Calculated properties

formula, space group, system, functional, result
CsCl-type VRu(110) surface, -, 10.5-Å-thick slab, r²SCAN+SOC, "near-Fermi-level density of states (DOS, window half-width ≈ 0.2 eV) 1.124 states/eV per atom"
SnPtS4, P-3m1, "As substituting for S (site 1 of 4), 1 in 24", rev-vdW-DF2, ΔE_sub 1.78 eV